DFT results

Task: estimate the r2SCAN+rVV10 result for the (100) facet of AsLaSe$_{3}$Sr$_{3}$ in I$\bar{4}$3m, No. 217.
Answer: VBM depth below vacuum 4.17 eV

Q: What does HSE06 give for LaO$_{4}$Pa in I4$_{1}$/amd, No. 141?
A: The calculated electronic band gap is 4.60 eV.

Task: estimate the r2SCAN result for AgInO$_{6}$Si$_{2}$ in C2/c, No. 15.
Answer: crystallographic density D$_{x}$ 5.21 g/cm^3, decomposition energy ΔE$_{d}$ (compound minus competing phases) 17 meV per atom and cohesion energy 5.44 eV atom⁻¹

Q: What does r2SCAN+rVV10 give for PtSe$_{7}$Ta$_{2}$ in C2/m, No. 12?
A: The magnetic moment is 0.00 μ_B/atom.

Task: estimate the r2SCAN result for CsPd$_{3}$RhTe$_{2}$ in Amm2, No. 38.
Answer: modulus of elasticity in shear 20 GPa and Young's modulus E 51 GPa

Q: What does r2SCAN give for AlPtTa in F$\bar{4}$3m, No. 216?
A: The optical dielectric constant calculated with r2SCAN is 19.64.

Q: What does r2SCAN give for the (10$\bar{1}$1) facet of Au$_{14}$Ba$_{13}$Sb$_{14}$ in P$\bar{3}$, No. 147?
A: The surface energy per unit area is 0.57 J m-2.

Task: estimate the r2SCAN+rVV10 result for the (111) facet of cubic lithium cesium molybdate (remark: may be polar).
Answer: surface energy per unit area 0.48 J m-2

Task: estimate the r2SCAN+rVV10 result for AlGa$_{2}$Li$_{3}$S$_{7}$Zn in P1, No. 1.
Answer: mean atomic volume 19.5 Å^3/atom

Q: What does r2SCAN give for Al$_{3}$C$_{3}$Y in R3m, No. 160?
A: The formation energy is -0.40 eV atom⁻¹.

Task: estimate the r2SCAN result for Ir$_{4}$Sb$_{3}$Sn in Pmm2, No. 25.
Answer: crystallographic density D$_{x}$ 13.35 g/cm^3, decomposition energy ΔE$_{d}$ (compound minus competing phases) 53 meV per atom, cohesion energy 5.18 eV atom⁻¹ and DOS at the Fermi level 0.40 per eV per atom

Task: estimate the the study of adsorption in HSE06+D4 (starting from r2SCAN's structures) result for the (101) facet of CuNi$_{3}$Zn$_{4}$ in I4/mmm, No. 139.
Answer: energy change on hydrogen adsorption using the HSE06 hybrid functional with Grimme's D4 dispersion -0.73 eV

Q: What does r2SCAN+rVV10 give for Cu$_{2}$NbRbS$_{2}$Se$_{2}$ in P$\bar{4}$, No. 81?
A: The average surface energy of the equilibrium crystal shape is 0.29 J m-2, the Wulff area ratio A$_{hkl}$/A$_{total}$ for the dominant form is 74 %, the equilibrium crystal shape (ECS) flatness is 1, the elongation of the equilibrium crystal habit is 2.33 and the E$_{f}$ of a 5 nm nanoparticle is -0.815 eV atom⁻¹.

Q: What does PBEsol give for Cu$_{4}$S$_{3}$ in R$\bar{3}$m, No. 166?
A: The crystallographic density D$_{x}$ is 5.40 g/cm^3, the decomposition energy ΔE$_{d}$ (compound minus competing phases) is 40 meV per atom and the DOS at the Fermi level is 0.39 per eV per atom.

Q: What does r2SCANh give for CuO$_{24}$Zn$_{23}$ in Cmmm, No. 65 (remark: the magnetic order is undecided)?
A: The maximum local magnetic moment is 0.72 μB and the saturation magnetisation μ_0M_s is 0.03 T.

Q: What does r2SCAN+rVV10 give for CuI$_{3}$Li$_{2}$ in Cmc2$_{1}$, No. 36?
A: The incompressibility is 23 GPa.

Q: What does r2SCAN give for LuNd$_{2}$Pt$_{2}$ in R$\bar{3}$, No. 148?
A: The incompressibility is 75 GPa.

Q: What does r2SCAN give for B$_{2}$FeIr$_{5}$Y$_{2}$ in P4/mbm, No. 127 (elements: metals) (remark: another defect is cheaper)?
A: The formation energy of the most stable exchange antisite pair is 1.89 eV.

Q: What does r2SCAN+rVV10 give for As$_{8}$Mg$_{3}$Sn$_{3}$Tl$_{2}$ in P$\bar{4}$2m, No. 111?
A: The crystallographic density D$_{x}$ is 5.31 g/cm^3 and the cohesion energy is 3.07 eV atom⁻¹.

Task: estimate the r2SCAN result for S$_{8}$Ti$_{5}$ in C2/m, No. 12.
Answer: crystallographic density D$_{x}$ 3.49 g/cm^3, decomposition energy ΔE$_{d}$ (compound minus competing phases) 2 meV per atom, cohesion energy 5.23 eV atom⁻¹ and DOS at the Fermi level 0.39 per eV per atom

Q: What does r2SCAN give for the (110) facet of Co$_{3}$ErSi$_{2}$ in Imma, No. 74 (spin-restricted)?
A: The workfunction is 4.50 eV.

Task: estimate the r2SCAN result for Hf$_{2}$N$_{10}$Ta$_{6}$Y in Pm, No. 6.
Answer: modulus of elasticity in shear 163 GPa and Young's modulus E 404 GPa

Q: What does HSE06 give for GeLa$_{6}$Te$_{7}$ in P2$_{1}$, No. 4?
A: The calculated electronic band gap is 0.69 eV.

Q: What does r2SCAN give for wolframite indium tantalate?
A: The calculated lowest direct bandgap is 4.45 eV.

Task: estimate the band alignment in G0W0 (on r2SCAN's bands) result for the (010) surface of BiMoO4Cl in Pca21.
Answer: G0W0 ionization potential 9.24 eV and E$_{vac}$ − E$_{CBM}$ (G0W0, most stable face) 5.36 eV

Q: What does r2SCAN0 give for Ag$_{7}$Bi$_{8}$F$_{32}$Rb in P4/mmm, No. 123?
A: The magnetic moment is 0.00 μ_B/atom.

Task: estimate the r2SCAN+U, at the ground state's structure result for H$_{6}$K$_{2}$LiY in Fm$\bar{3}$m, No. 225.
Answer: Ce(III) 5d level depth below E$_{C}$ (est.) 0.69 eV

Q: What does r2SCAN give for Cd$_{2}$GaN$_{2}$Zr$_{4}$ in R3m, No. 160?
A: The formation energy is -1.03 eV atom⁻¹.

Task: estimate the r2SCAN result for interstitial helium in N$_{5}$Ti$_{4}$ in C2/m, No. 12.
Answer: change in total magnetization of the cell upon insertion of one He atom 0.00 μB

Task: estimate the DD-r2SCANH with spin-orbit coupling result for AsGeInO$_{6}$ in P321, No. 150.
Answer: DD-r²SCANH E$_{g}$(min. direct) − E$_{g}$(fundamental) 0.00 eV

Q: What does HSE06 give for Al2Te2S in C2221?
A: The calculated electronic band gap is 2.68 eV.

Task: estimate the r2SCAN+rVV10 result for Cd$_{3}$Hg$_{2}$S$_{5}$ in I$\bar{4}$m2, No. 119.
Answer: formation energy -0.55 eV atom⁻¹